Simulation summary

## amorphous InGaZnO4 of low density (4.75 g/cm³), O atom (neighbours Ga at 1.90 Å (which has 4 O), Zn at 1.97 Å (4 O), In at 2.16 Å (5 O), In at 2.42 Å (5 O)), defect-free, quenched sample 5, 1 eV broadening, energy scale calibrated to ZnO's measured peak
r²SCAN with a full core hole results
remark: such values missed their lab check; a learned potential made the glass
O K-edge onset energy (σ = 0.25 Mb): 531.98 eV
O K-edge XAS centroid (528–548 eV): 538.53 eV
1st peak energy in O K-XANES (of 4 peaks): 534.7 eV
E_peak (O K-edge XAS, 2nd of 4 peaks): 536.5 eV
energy position of peak 3 of 4 in the O K-edge absorption spectrum: 539.4 eV
O K-edge NEXAFS peak position (4th of 4): 543.6 eV